DFT results

* AlMe3 adsorbed on bare monoclinic HfO2(-111), associative (non-dissociative) adsorption at 0.76 nm⁻²: RPBE-D3//r2SCAN+rVV10 (remark: not checked against measurements) adsorption energy referenced to ½ (AlMe3)2 -1.46 eV
* P42/nmc tetragonal modification of ZrO2, epitaxially strained to the (101) plane of the polar phase at +3% biaxial strain, in its own lowest-energy orientation: r2SCAN+rVV10 (remark: not checked against measurements; the tetragonal cell is distorted, and is tetragonal only on average) shortest lattice parameter of the pseudocubic cell 5.078 Å, pseudocubic lattice parameter bpc, with apc ≤ bpc ≤ cpc 5.213 Å, longest cell edge in the pseudocubic setting 5.228 Å
* clean Mo(110) surface, Ru atom (bonded to 7 C, and to 4 Mo of the surface) of intact adsorbed (2,4-dimethylpentadienyl)(ethylcyclopentadienyl)ruthenium, adsorbed at a surface density of 0.89 × 10¹⁴ per cm²: r2SCAN ΔSCF on r2SCAN+rVV10 geometries (remark: not checked against measurements; partly dissociated, with a bond stretched by over 18%; less sure for a transition metal in a compound) core-level Ru 3d5/2 binding-energy shift (relative to Ru bonded to 10 C in gaseous Ru(EtCp)(dmpd), after adding the adsorbate-free surface's work function) -1.22 eV, initial-state part of the Ru 3d5/2 shift (relative to Ru bonded to 10 C in gaseous Ru(EtCp)(dmpd), after adding the adsorbate-free surface's work function) 1.42 eV, final-state (screening) part of the Ru 3d5/2 shift (relative to Ru bonded to 10 C in gaseous Ru(EtCp)(dmpd), after adding the adsorbate-free surface's work function) -2.64 eV
* Rh in place of one Al atom 4.7 Å below the Al-terminated θ-CuAl2(001) surface: rev-vdW-DF2 height of Rh relative to the top atomic plane of the clean surface -4.79 Å, off-site displacement of Rh 0.34 Å, minimum Rh–Al interatomic distance 2.45 Å, minimum Rh–Cu interatomic distance 2.71 Å, Rh Bader charge -1.46 e, greatest distance moved by a host atom 0.28 Å
* H-terminated Si(111) (one H per surface Si atom), band of the N-C stretch of CH2 bonded to C and N (mixed with the N-C stretch of CH3 bonded to N; skeletal bend at Hf bonded to three N and Si; 3 modes per cell) at the reacting site after the step Si-H* + Hf(NEtMe)4 → Si-Hf(NEtMe)3* + HNEtMe, 1.2 nm² per periodic cell: r2SCAN+rVV10 (remark: the product may have lower forms) intensity-weighted mean harmonic frequency 1175 cm-1
* indium-doped wurtzite AlN (8.33% of cation sites), film orientation (0001), +2% biaxial strain, Al44In4N48 simulation cell, one quasi-random structure: PBEsol (remark: not checked against measurements) static dielectric tensor component ε11 = ε22 at constant strain (3 ∥ c) 9.00, εzz (static, z ∥ c) at constant strain 10.61
* gaseous GeMe3(NCO), name: (isocyanato)trimethylgermane: ωB97M-V//ωB97X-D3(BJ) (remark: not checked against measurements; the ion is at best metastable) vertical electron detachment energy of the anion 1.07 eV
* anatase cell of 8 TiO2 units with 2 In and 2 Ta occupying Ti positions, lowest in energy of the arrangements tried, cell shape and volume relaxed: r2SCAN+rVV10 (remark: this method missed its lab check; these methods wrongly put other TiO2 phases below rutile) energy with the rutile phase taken as zero 47.6 meV per formula unit
* H-terminated Si0.5Ge0.5(100)-(2×1) (one H per dimer atom) after addition of 1.6 HF per nm², recoil ejection of F from the surface, F atom 0.23 Å below the topmost atom, with 1 F-Si bond to the surface, recoil along the outward surface normal, 1.22 nm² cell, 0 K: r2SCAN (remark: not checked against measurements) energy cost of removing a neutral fluorine atom with all atomic positions fixed 6.28 eV
* CH3CH(O)CH2N(CH2)CH2 on Ni-terminated δ-Ni2Si(100), axes b < a < c: RPBE//rev-vdW-DF2 (remark: the same calculation in rev-vdW-DF2 missed its lab check) reaction energy of formation from gaseous CH4, NH3, H2O and H2 6.29 eV
* interstitial molecular O2 in amorphous Ga2O3, relative to O2 gas with EF at the conduction band minimum, for a void-adjacent site whose q = 0 configuration is triplet O2 with neither O metal-bound: DD-PBE0 (remark: a learned potential made the glass; not checked against measurements, and a related check on crystals missed; without dispersion; one site in one model) charged-state formation energy (q = 0) 1.73 eV, charged-state formation energy (q = -1) 0.18 eV, charged-state formation energy (q = -2) -1.95 eV
* adlayer of tmeda on Si-terminated CoSi2(111), 1.49 nm² cell, tmeda: tetramethylethylenediamine: RPBE//rev-vdW-DF2 (remark: not checked against measurements) E_ads per adsorbate at 0.7 nm⁻² (average, negative = bound) -0.04 eV, E_ads per adsorbate at 1.3 nm⁻² (average, negative = bound) 0.20 eV, E_ads per adsorbate at 2.7 nm⁻² (average, negative = bound) 0.12 eV
* Ti in place of one Si atom 0.4 Å below the Sc-terminated ScSi(010) surface, axes c < a < b: rev-vdW-DF2 (remark: magnetic, but relaxed without spin) height of Ti relative to the top atomic plane of the clean surface 0.05 Å, off-site displacement of Ti 0.45 Å, minimum Ti–Si interatomic distance 2.63 Å, minimum Ti–Sc interatomic distance 2.77 Å, Ti Bader charge -0.14 e, greatest distance moved by a host atom 0.17 Å
* a-InGaZnO4 model prepared by cooling at 3 K/ps, Zn atom (neighbours O at 1.94, 2.00, 2.04 and 2.14 Å; H at 1.66 Å; nearest metal Ga at 2.80 Å; 1.66 Å from the defect) at interstitial H (charge 0; as H on metal; nearest metals Zn at 1.7 Å, Ga at 2.2 Å, Ga at 2.7 Å, In at 2.9 Å and Zn at 3.2 Å): HSE06 on r2SCAN geometries (remark: a learned potential made the glass; the isotropic part lacks core polarization; this form is never the stable one in HSE06) isotropic ⁶⁷Zn hyperfine coupling constant -39.4 MHz, ⁶⁷Zn hyperfine tensor eigenvalue closest to zero -17.3 MHz, ⁶⁷Zn hyperfine tensor eigenvalue of second-largest magnitude -42.0 MHz, ⁶⁷Zn hyperfine principal value (largest in magnitude) -59.1 MHz
* potassium interstitial in amorphous CaMgSi2O6, EF = (E_VBM + E_CBM)/2: DD-PBE0 on r2SCAN geometries (remark: not checked against measurements; a learned potential made the glass) minimum-energy charge state q 1 e
* the gas-phase dissociative ionization e⁻ + Si(NEt2)(OMe)3 → Si(OMe)3⁺ + NEt2 + 2 e⁻: r2SCAN-D4//ωB97X-D3(BJ) (remark: not checked against measurements) minimum energy thermochemically required for the reaction at 0 K 10.17 eV
* an isolated pair of neutral Nb and Tc atoms, lowest electronic state found: scalar-relativistic r2SCAN energy spacing of the two most stable electronic configurations identified at an interatomic distance of 1.3 Å 0.57 eV, energy spacing of the two most stable electronic configurations identified at an interatomic distance of 1.4 Å 0.59 eV, energy spacing of the two most stable electronic configurations identified at an interatomic distance of 1.5 Å 0.66 eV, energy spacing of the two most stable electronic configurations identified at an interatomic distance of 1.6 Å 0.79 eV
* an extra Si atom in amorphous WN, relaxed from the largest voids, mean over sites: r2SCAN (remark: not checked against measurements; a learned potential made the glass) dissolution energy relative to bulk Si -0.08 eV
* reaction Si2H6* → 2 SiH3* on Si-terminated tetragonal MoSi2(112) precovered with 7.3 O per nm², slab cell with a surface area of 1.24 nm²: harmonic transition-state theory on rev-vdW-DF2 (remark: this method missed its lab check on clean surfaces' barriers; the layer has a lower arrangement that the search missed; the surface itself rearranges; counts from the reactant's rearranged layer; may include a further rebuilding of the surface; any barrier to entering the layer is left out; DFT didn't follow the whole path) log10 of the reactive sticking probability at 300 °C, assuming no blocking by the layer -3.5
* c-diindium trioxide, Vac_In, In site in a shell of 6 O, mean radius 2.19 Å, charge states 0 and -1 with net moments of 1 μB and 0 μB respectively: r2SCAN (remark: one charge is never the lowest (negative U); a lower electronic state was found; such barriers missed their lab check, and real ones can be far lower) classical barrier to electron trapping by the defect in charge state 0, from configuration-coordinate curves 0.17 eV, electron capture barrier from Marcus theory (initial charge state 0) 0.12 eV
* α-quartz SiO2 [P3221], Re on Si's site, net spin 4 μB at charge -1 and 3 μB at charge -2, in a metastable form at charge -2: HISS (remark: the spin is unsure; a lower electronic state was found; such values missed their lab check) Franck–Condon relaxation energy in charge state -1 after a vertical transition from charge state -2 2.99 eV, Franck–Condon relaxation energy in charge state -2 after a vertical transition from charge state -1 1.06 eV
* missing O atom with F added, near the boundary of amorphous Al2O3 on amorphous In3GaZn2O8, 2.2 Å from interface 1 on the amorphous Al2O3 side: HSE06 (remark: one site in one model; not checked against measurements) binding energy of F relative to a free F atom (positive if bound), charge state +1 before and after binding 6.61 eV
* the hcp Ru(0001) / I4/mmm Pt2Si(112) junction, listed from the bottom up, matched at 15:4 surface cells, strained by up to 1.9%, close-packed rows parallel: PBEsol + Landauer transport (remark: the same calculation in r2SCAN missed its lab check on sharp joins of pure metals; an idealized interface) area-specific resistance 1.65 fΩ m², mean electron reflectivity seen from the lower Ru 77.3 %, mean electron reflection probability, upper Pt2Si side 49.9 %, Landauer conductance divided by cross-sectional area 0.3849 ×10¹⁵ S/m²
* a-Al2O3 (7.2 OH/nm²), reaction Ta(NMe2)5 → Ta(NMe2)4* + NMe2* (Ta(NMe2)5 = pentakis(dimethylamido)tantalum), in-plane cell area 1.11 nm²: r2SCAN+rVV10 (remark: this method missed its lab check on barriers; a higher saddle may lie on the way; a lower path may exist; crowded by its periodic images; includes a rearrangement of the surface; one patch of a glass that a learned potential made; other bonds change too; the slab has a lower form) ETS − EIS, with the adsorbed state as initial state (IS) 2.92 eV
* CH3C(CH2)C(CH2)(CH3)O on the (0001) surface of ruthenium: rev-vdW-DF2 shortest interfacial C–Ru bond, adsorbate C to surface Ru 2.14 Å, shortest interfacial O–Ru bond, adsorbate O to surface Ru 1.96 Å, longest carbon-carbon bond length in the adsorbate 1.55 Å, adsorbate C–O bond length 1.42 Å
* gas-phase dissociation SiMe2Br2⁻ → SiMeBr2 + CH3⁻: ωB97M-V//ωB97X-D3(BJ) (remark: not checked against measurements) dissociation energy D_0 4.15 eV
* an isolated pair of neutral Te and Ba atoms, lowest electronic state found, relative to the separate atoms: scalar-relativistic MP2 (remark: not checked against measurements) interaction potential at an internuclear distance of 0.4 Å 7203.5 eV, interaction potential at an internuclear distance of 0.45 Å 5163.5 eV, interaction potential at an internuclear distance of 0.5 Å 3790.5 eV, interaction potential at an internuclear distance of 0.6 Å 2091.2 eV, interaction potential at an internuclear distance of 0.7 Å 1260.9 eV, interaction potential at an internuclear distance of 0.8 Å 806.3 eV
* CuMgSn [F-43m], J ⟂ [10-1] within the (111) surface plane, single crystal, Fuchs-Sondheimer-type diffuse surfaces with p = 0: r2SCAN + a Boltzmann size-effect model (remark: not checked against measurements; its bulk resistivity comes from a calculation that missed its lab check) ρ(295 K) of a square wire, w = h = 5 nm 26.4 μΩ-cm, ρ(295 K) of a square wire, w = h = 10 nm 16.0 μΩ-cm, ρ(295 K) of a square wire, w = h = 20 nm 10.7 μΩ-cm
* the gas-phase dissociation HfCpH3⁺ (rearranged) → HfH3 + Cp⁺: ωB97M-V//ωB97X-D3(BJ) (remark: not checked against measurements) dissociation energy D_0 5.33 eV
* H⁺ dissociation from aqueous [TaF5(OH)]⁻ to form [TaOF5]²⁻: DLPNO-CCSD(T)/CBS//B3LYP-D4 plus ωB97M-V/SMD solvation with no outer waters and a literature proton hydration energy (remark: the same calculation in ωB97M-V/SMD missed its lab check; the method's mean absolute error on like measurements is 4.4 log units) acid dissociation constant (pKa) at 25 °C 7.1
* gaseous GaMe(OH)⁻, singlet, anion of: hydroxo(methyl)gallium: ωB97X-D3(BJ) Ga partial atomic charge (Hirshfeld) -0.20 e, Hirshfeld fragment charge of the CH3 ligand -0.39 e, hydroxo ligand Hirshfeld charge q(OH) -0.42 e
* Ca-Zr co-doped wurtzite AlN with 8.33% Ca and 8.33% Zr on the cation sites, (0001) film, εxx = εyy = -1%, single SQS cell (Al40Ca4Zr4N48), single ferroelectric domain: PBEsol (remark: not checked against measurements) C11 317 GPa, C12 144 GPa, C13 118 GPa, C33 287 GPa, C44 86 GPa